Q: What does PBE0-D3(BJ)/SMD//B3LYP-D4 with no outer waters give for the anation of [Ti(H$_{2}$O)$_{6}$]³⁺ by NO$_{3}$⁻ in aqueous medium to yield [Ti(NO$_{3}$)(H$_{2}$O)$_{5}$]²⁺ and H$_{2}$O (ligand, in any protonation state: nitrate) (remark: the same calculation in ωB97M-V/SMD missed its lab check; the method's mean absolute error on like measurements is 10.0 log units)?
A: The log10 of the stability constant at 25 °C is 5.3.

Task: estimate the r2SCAN+rVV10 result for a loss peak (mostly the antisymmetric C-H stretch of CH3 bonded to N; the lower in wavenumber of 2 such) in the infrared difference spectrum (after less before, reacting groups only, field normal to the surface, 20 cm-1 line width) of the step O-Hf(C5H5)(NMe2)(OH)* + H2O → O-Hf(C5H5)(OH)2* + HNMe2 (earlier: HfCp(NMe2)3 binds at O-H and loses NMe2 as HNMe2, then H2O replaces the grafted group's NMe2 with OH, releasing HNMe2) on α-cristobalite SiO$_{2}$(101) slab bearing 4.9 single silanols (≡Si-OH) per square nanometer of surface (lateral cell size 1.6 nm²) (remark: not checked against measurements; the product may have lower forms).
Answer: loss of infrared intensity per cell, expressed as that of a single line of equal height 30 km/mol

Task: estimate the r2SCAN ΔSCF on r2SCAN+rVV10 geometries result for a Mo atom (bonded to 2 O and 2 Cl) of intact adsorbed MoO2Cl2 on clean Si(100)-p(2×2) surface with asymmetric dimers (adsorbed at an areal density of 0.85/nm²) (remark: not checked against measurements; at best metastable, as a reacted form is lower; about the mean of a spin-split line; less sure for a transition metal in a compound).
Answer: Mo 3d5/2 initial-state CLS (vs. Mo bonded to 2 O and 2 Cl in gas-phase MoO$_{2}$Cl$_{2}$) -0.96 eV

Task: estimate the r²SCAN result for an O atom (bonded to 1 In and 2 Ga; to 2 In and 2 Ga without the defect; 2.32 Å from the defect) at an O vacancy holding two H (charge 0; as two H on metals; the missing O was bonded to 2 In, 1 Ga and 1 Zn; nearest metals Zn at 1.7 Å, Ga at 2.0 Å, In at 2.8 Å, In at 2.8 Å and In at 3.2 Å) in amorphous InGaZnO_x (In/Ga/Zn molar ratio 3/2/1) (remark: not checked against measurements; a learned potential made the glass; includes a lasting rearrangement of the glass; with the core hole its sign may differ).
Answer: O 1s binding energy shift in the initial-state approximation, relative to the O mean in the pristine film 0.41 eV and initial-state ΔBE(O 1s) vs. the same atom without the defect -0.19 eV

Q: What does r2SCAN with semicore states give for an O atom (bonded to 2 In and 1 Ga at 1.95 to 2.11 Å) in amorphous In-Ga oxide (In:Ga = 3:1) (defect-free, quenched sample 7) (remark: such values missed their lab check; a learned potential made the glass)?
A: The ¹⁷O quadrupolar coupling constant C_Q is 4.56 MHz.

Task: estimate the HSE06 ΔSCF on r2SCAN+rVV10 geometries result for a B atom (in B2H6; bonded to 3 H, and to N of the surface) of reacted B2H6 (rearranged) on bare GaN(10$\bar{1}$0) surface (adsorbed at an areal density of 1.01/nm²) (remark: its lab check passed, but had no case like this; other products may be lower).
Answer: B 1s binding energy (referenced to the vacuum level of the adsorbate-free surface, calibrated to one measured line) 194.42 eV

Task: estimate the r²SCAN result for a Zn substitutional on Al in AlCV$_{2}$ [P6$_{3}$/mmc].
Answer: magnetic moment on the Zn atom 0 Bohr magnetons, Ω$_{rel}$ -0.2 Å³, d$_{min}$(Zn-V) 2.73 Å and d$_{min}$(Zn-Al) 2.86 Å

Q: What does r2SCAN+rVV10 give for iPrOH adsorbed on bare wurtzite ZnO(10-10) (0.75 intact molecules per nm²)?
A: The shortest bond from adsorbate O to surface Zn is 2.02 Å, the d$_{min}$(H···O) of O-H···O hydrogen bonds, adsorbate H to acceptor is 1.58 Å, the largest-magnitude change in O-H bond length on adsorption (signed) is 0.054 Å and the largest-magnitude change in C-O bond length on adsorption (signed) is 0.014 Å.

Task: estimate the r²SCAN result for a Si vacancy with added 3 H near the interface of pseudomorphic Si0.75Ge0.25 on Si(001) (3.4 Å into the Si from interface 1) (remark: one site in one model; this method missed its lab check).
Answer: d(Si-H), q = 0 1.480 Å, ω$_{e}$ of the Si-H stretch, charge state 0 2215 cm⁻¹, anharmonic ν(Si-H), q = 0 2130 cm⁻¹, harmonic Si-D stretch wavenumber at charge state 0 1594 cm⁻¹ and anharmonic fundamental Si–²H stretch wavenumber, charge state 0 1550 cm⁻¹

Q: What does r2SCAN on r2SCAN+rVV10 geometries give for one N2 molecule in La$_{2}$Si$_{2}$O$_{7}$ (amorphous) (lowest-energy site in one cell, centered 2.28 Å from the nearest atom of the pristine glass, shortest contact N–O 2.63 Å) (remark: not checked against measurements; a learned potential made the glass; bonds of the glass change)?
A: The E$_{sol}$ (vs. free gas, < 0 if bound) is 0.61 eV.

Task: estimate the transition-state theory on RPBE with r2SCAN+rVV10's prefactor result for an adsorbed Au monomer on compressively strained Al(111) (3%, biaxial) (remark: not checked against measurements).
Answer: adatom hop rate per path along the easy diffusion direction at 25 °C 1.5e+10 s⁻¹ and adatom hop rate per path along the easy diffusion direction at 100 °C 3.7e+10 s⁻¹

Task: estimate the rev-vdW-DF2 with HSE06 band edges result for Hf on Zn's site in MgZn7Se8 [F-43m] (an ordered alloy, on the 4b site with 4 Se neighbours at a mean 2.47 Å, with the pure elements as reservoirs) (remark: a lower state may be missing; not checked against measurements).
Answer: defect formation energy E^f for a mid-gap Fermi level 0.18 eV and defect charge state q (E$_{F}$ at midgap) 2 e

Q: What does r²SCAN give for an O atom (bonded to 2 In and 2 Zn; 3.08 Å from the defect) at an O vacancy holding one H (charge +1; as H on metal; the missing O was bonded to 2 In and 2 Zn; nearest metals In at 1.8 Å, In at 2.1 Å, Zn at 2.4 Å, Zn at 2.7 Å and Zn at 2.9 Å) in amorphous InGaZnO_x (In/Ga/Zn molar ratio 5/1/6) (remark: such values missed their lab check; a learned potential made the glass; includes a lasting rearrangement of the glass)?
A: The ¹⁷O quadrupolar coupling constant C_Q is -2.41 MHz and the asymmetry parameter η of the electric field gradient tensor is 0.79.

Task: estimate the DD-PBE0 on HSE06 geometries result for a Zn substitutional on Ga paired with a Cl substitutional on O in β-Ga$_{2}$O$_{3}$ [C2/m] (charge +1, spin 1/2, on the Ga site with 4 O at a mean 1.84 Å and the O site with 3 Ga at a mean 1.91 Å, about C1 symmetry, nucleus: Ga with 6 O at 1.92 to 2.08 Å, 2.01 Å from the atom with the most spin).
Answer: ⁶⁹Ga nuclear quadrupole coupling eQV_zz/h 10.6 MHz and atomic spin population (Voronoi partitioning) -0.005 electrons

Task: estimate the rev-vdW-DF2 result for the band of the Si-N stretch of N bonded to two C, Hf and Si (mixed with the symmetric Si-C stretch of CH3 bonded to Si; one mode per cell) at the reacting site after the step O-H* + SiMe2(NMe2)2 → O-SiMe2(NMe2)* + HNMe2 on hydroxylated monoclinic HfO$_{2}$($\bar{1}$11) slab carrying 2.3 bridging and 2.3 terminal OH groups per square nanometer (lateral cell size 1.3 nm²) (remark: the product may have lower forms).
Answer: avg. bond length (stretching bonds) 1.833 Å

Q: What does r2SCAN on HSE06 geometries give for Ca on Y's site next to Hf on Y's site in cubic Y2O3 [Ia-3] (charge -1, spin 1/2, on the Y site with 6 O at a mean 2.28 Å and the Y site with 6 O at a mean 2.28 Å, about C1 symmetry, nucleus: Ca with 6 O at 2.35 to 2.46 Å, part of the defect, 5.4 Å from the atom with the most spin) (remark: the isotropic part lacks core polarization)?
A: The ⁴³Ca Fermi-contact hyperfine constant is -0.65 MHz and the anisotropic ⁴³Ca hyperfine constant b (A∥ = a + 2b) is -0.02 MHz.

Task: estimate the r2SCAN + harmonic transition-state theory result for He hopping between interstitial positions in Si$_{2}$Ti [Cmcm] ([001] direction (fastest transport), He partial pressure 1 bar, extrapolated from infinite dilution, compounds not considered) (remark: not checked against measurements; the barrier within one plane is at rougher settings; reaching this path from the most stable site may cost more).
Answer: base-10 logarithm of the permeability in atoms per meter per second at 100 °C -51.5, base-10 logarithm of the permeability in atoms per meter per second at 400 °C -21.6 and base-10 logarithm of the permeability in atoms per meter per second at 800 °C -7.7

Q: What does r2SCAN molecular dynamics give for a primary knock-on sulfur atom in S$_{2}$W (2H stacking, CN = 3 (W), 150-atom cell, 0 K, cell parameters from r2SCAN+rVV10, launched in the [-1 0.04 0.96 0.42] direction, 4° off the nearest bond, miss distance 0.2 Å from the W atom 2.4 Å in front, one MD trajectory, 17.2 eV PKA)?
A: The distance between the recoiling atom and its original site 445.55 fs into the recoil is 5.30 Å, the distance between the recoiling atom and its original site 663.19 fs into the recoil is 5.65 Å and the distance between the recoiling atom and its original site 992.3 fs into the recoil is 5.06 Å.

Task: estimate the HSE06 on r2SCAN geometries result for a Zn atom (neighbours O at 1.87, 1.88 and 1.90 Å; nearest metal Ga at 2.83 Å; 2.78 Å from the defect) at an O vacancy holding one H (charge 0; as H on metal; the missing O was bonded to 2 Ga and 1 Zn; nearest metals Ga at 2.1 Å, Ga at 2.5 Å, Zn at 2.7 Å, Ga at 3.4 Å and In at 3.4 Å) in amorphous InGaZnO4 of low density (5.24 g/cm³) (remark: a learned potential made the glass; this form is never the stable one in HSE06).
Answer: site-projected s spin magnetisation (PAW sphere) -0.001 electrons, atomic p spin population (PAW sphere) -0.001 electrons and spin-up minus spin-down d occupation in the atom's PAW sphere 0.001 electrons

Task: estimate the r2SCAN-D4//ωB97X-D3(BJ) result for the pre-reactive complex in the gas-phase reaction of GaF$_{3}$ with (CH$_{3}$)$_{3}$CNH$_{2}$ forming Ga((CH$_{3}$)$_{3}$CNH)F$_{2}$ and HF (2S+1 = 1) (remark: not checked against measurements).
Answer: relative enthalpy at 298 K (vs. separated reactants) -184.8 kJ/mol

Q: What does RPBE//r2SCAN+rVV10 give for the etch reaction 1/2 Al2O3(s) + 3 HCl(g) + NMe3(g) → AlCl3(NMe3)(g) + 1.5 H2O(g) of bulk Al2O3 [R-3c] (remark: only r2SCAN+rVV10 has a lab check's verdict)?
A: The total reaction energy per atom removed is -0.83 eV.

Q: What does G0W0@ωB97X-D3(BJ)//ωB97X-D3(BJ) give for gaseous Ir(MeCp)(CO)2 (name: dicarbonyl(methylcyclopentadienyl)iridium) (remark: not checked against measurements)?
A: The E$_{B}$ of occupied level 25 (numbered from the HOMO, degenerate levels grouped) is 23.2 eV, the E$_{B}$ of occupied level 26 (numbered from the HOMO, degenerate levels grouped) is 24.4 eV, the E$_{B}$ of occupied level 27 (numbered from the HOMO, degenerate levels grouped) is 27.7 eV and the E$_{B}$ of occupied level 28 (numbered from the HOMO, degenerate levels grouped) is 33.9 eV.

Task: estimate the DD-PBE0 on HSE06 geometries result for a B substitutional on C paired with an Al substitutional on Si in 4H-CSi (4H polytype, charge -1, spin 1/2, on the hexagonal site of Si and the quasi-cubic site of C, about Cs symmetry, nucleus: Al with 3 C at 1.96 Å and 1 B at 2.12 Å, part of the defect, 2.12 Å from the atom with the most spin).
Answer: ²⁷Al quadrupolar coupling constant 10.4 MHz and atomic spin population (Voronoi partitioning) 0.141 electrons

Task: estimate the RPBE on rescaled rev-vdW-DF2 geometries result for Nb in place of one Mo atom 4.6 Å below the Mo(100) surface (remark: the same calculation in rev-vdW-DF2 missed its lab check on pure metals).
Answer: formation energy of substitutional Nb on the Mo site (referenced to the elemental solids) -0.21 eV